First-principles data

Task: estimate the DFT-r2SCAN result for Mo4Pd3Pt (Fmm2).
Answer: enthalpy of formation -0.1 eV/atom

Task: estimate the DFT-HSE06 result for CdGe2 (R-3m) (remark: doubtful: it includes the strain energy of another functional's geometry).
Answer: enthalpy of formation 0.3 eV/atom